Crystal & Space group & Case & Theory & Remark & Work function [eV] \\
\hline
HfTi$_2$ & #12 & (1 1 0)-oriented surface, slab thickness = 11.5 Å & LDA & - & 3.7 \\
TiSnS$_4$ & #12 & 2D slab, thickness of 2 layers & PBE+D3(BJ) & doubtful & 6.3 \\
Ag$_3$Al$_4$ & #160 & (11-20)-oriented surface, slab thickness = 5.8 Å & PBE & - & 4.0 \\
PtGe2 & Pnnm & (010) surface, 15.7 Å film & PBEsol & - & 4.6 \\
TaNbSb2 & Imm2 & (010) surface, 9.3 Å film & HSE06 & - & 4.9 \\
Ti$_2$CN & #166 & (11-20)-oriented surface, slab thickness = 6.0 Å & WC & - & 3.4 \\
indium monosulfide & - & Ge substituting for In (Ge$_{\mathrm{In}}$) in a sheet, dopant: Ge, 5.56% & LDA & doubtful & 4.8 \\
L12-ordered Fe$_3$Pt & - & (1 1 1)-oriented surface, slab thickness = 6.5 Å & PBE & - & 4.8 \\